MnPaAsO6 [P-31c] by r2SCAN + spin-orbit coupling => MAE/V -0.16 MJ/m³, E_MAE -0.11 meV per magnetic atom
TaVRhPt [Pmmm] by r2SCAN + spin-orbit coupling => MAE/V 0.15 MJ/m³, E_MAE 0.056 meV per magnetic atom
MnGa2MoO6 [C2/c] by r2SCAN + spin-orbit coupling => MAE/V 0.58 MJ/m³, E_MAE 0.21 meV per magnetic atom
Ti5Fe4Ni [P4/mmm] by r2SCAN + spin-orbit coupling => MAE/V -0.070 MJ/m³, E_MAE -0.014 meV per magnetic atom
Mn2Au3 [C2/m] by r2SCAN + spin-orbit coupling => MAE/V 0.11 MJ/m³, E_MAE 0.028 meV per magnetic atom
IrPd2Pt6 [C2/m] by r2SCAN + spin-orbit coupling => MAE/V 1.36 MJ/m³, E_MAE 1.1 meV per magnetic atom, magnetization due to electron spin 0.11 T
Ni2Pt9Zn [P4/mmm] by r2SCAN + spin-orbit coupling => MAE/V 0.33 MJ/m³, E_MAE 0.18 meV per magnetic atom
ZrCo2Ga5 [I4/mmm] by r2SCAN + spin-orbit coupling => MAE/V -0.19 MJ/m³
AcMnIO6 [P312] by r2SCAN + spin-orbit coupling => MAE/V 0.018 MJ/m³, E_MAE 0.015 meV per magnetic atom
Sc2Co2Ge [Immm] by r2SCAN + spin-orbit coupling => MAE/V 0.44 MJ/m³, E_MAE 0.11 meV per magnetic atom
TiCo2Au [P4/mmm] by r2SCAN + spin-orbit coupling => MAE/V -1.84 MJ/m³, E_MAE -0.20 meV per magnetic atom
Zr6MnSb2 [P-62m] by r2SCAN + spin-orbit coupling => MAE/V 0.21 MJ/m³, E_MAE 0.25 meV per magnetic atom
Ti6FeNi [I4/mmm] by r2SCAN + spin-orbit coupling => MAE/V -0.016 MJ/m³, E_MAE -0.012 meV per magnetic atom
MgV4Ir5 [P4/mmm] by r2SCAN + spin-orbit coupling => MAE/V 2.15 MJ/m³, E_MAE 0.47 meV per magnetic atom
Y2MgFe2 [Cmmm] by r2SCAN + spin-orbit coupling => MAE/V 0.10 MJ/m³, E_MAE 0.035 meV per magnetic atom, magnetic anisotropy field HK 0.60 T, magnetic hardness parameter κ 0.84, theoretical maximum energy product 36 kJ/m³
YCrB4 [Pbam] by r2SCAN + spin-orbit coupling => MAE/V 0.017 MJ/m³, E_MAE 0.0064 meV per magnetic atom
TiV3Ru4 [Pmmm] by r2SCAN + spin-orbit coupling => MAE/V 0.023 MJ/m³, E_MAE 0.0053 meV per magnetic atom
Fe3Rh12Al [P4/mmm] by r2SCAN + spin-orbit coupling => MAE/V -0.79 MJ/m³, E_MAE -0.35 meV per magnetic atom
YCoCuGe2 [I-4m2] by r2SCAN + spin-orbit coupling => MAE/V 0.10 MJ/m³, E_MAE 0.053 meV per magnetic atom, magnetic anisotropy field HK 1.1 T, magnetic hardness parameter κ 1.59, theoretical maximum energy product 10 kJ/m³
Ca4GdO(BO3)3 [Cm] by r2SCAN + spin-orbit coupling => MAE/V 0.062 MJ/m³, E_MAE 0.087 meV per magnetic atom
Hf2Co12P7 [P-6] by r2SCAN + spin-orbit coupling => MAE/V 0.61 MJ/m³, E_MAE 0.30 meV per magnetic atom, magnetic anisotropy field HK 4.3 T, magnetic hardness parameter κ 2.46, theoretical maximum energy product 25 kJ/m³
V2MoIr [P4/mmm] by r2SCAN + spin-orbit coupling => MAE/V -0.097 MJ/m³, E_MAE -0.011 meV per magnetic atom
FeRh4Al5 [P4/mmm] by r2SCAN + spin-orbit coupling => MAE/V 0.017 MJ/m³, E_MAE 0.014 meV per magnetic atom
Ni3Pt [I4/mmm] by r2SCAN + spin-orbit coupling => MAE/V 2.92 MJ/m³, E_MAE 0.29 meV per magnetic atom
Ni6IrZn [P4/mmm] by r2SCAN + spin-orbit coupling => MAE/V 5.30 MJ/m³, E_MAE 0.43 meV per magnetic atom, magnetic anisotropy field HK 21 T, magnetic hardness parameter κ 4.16, theoretical maximum energy product 77 kJ/m³
Fe3Ni [I4/mmm] by r2SCAN + spin-orbit coupling => MAE/V -0.075 MJ/m³, E_MAE -0.0055 meV per magnetic atom
MoFe2Ni [I-4m2] by r2SCAN + spin-orbit coupling => MAE/V -0.30 MJ/m³, E_MAE -0.045 meV per magnetic atom
Fe4CoRh3 [P4/mmm] by r2SCAN + spin-orbit coupling => MAE/V -0.023 MJ/m³, E_MAE -0.0030 meV per magnetic atom
Mn2Fe4Al2C [P4/mmm] by r2SCAN + spin-orbit coupling => MAE/V -0.069 MJ/m³, E_MAE -0.0077 meV per magnetic atom
Sc3Fe [Cmcm] by r2SCAN + spin-orbit coupling => MAE/V 0.22 MJ/m³, E_MAE 0.12 meV per magnetic atom
Y2Fe2B2CN [P4mm] by r2SCAN + spin-orbit coupling => MAE/V -0.66 MJ/m³, E_MAE -0.20 meV per magnetic atom
YFeRhGe2 [I-4m2] by r2SCAN + spin-orbit coupling => MAE/V 0.086 MJ/m³, E_MAE 0.046 meV per magnetic atom